Computed values

Formula & Symmetry & System & Theory & Largest lasting moment of a d shell in the paramagnet [μB] & Largest instantaneous moment of a d shell [μB] & Mass enhancement of the quasiparticles \\
\hline
Cu$_3$Co$_5$ & R$\bar{3}$m & - & PBEsol+DMFT & 1.044 & 1.651 & 2.591 \\
Pb$_2$Ir$_3$Co$_3$Ca$_4$ & R$\bar{3}$m & (0001)-plane biaxial strain: +1% & PBEsol+DMFT & 1.153 & 1.671 & 3.515 \\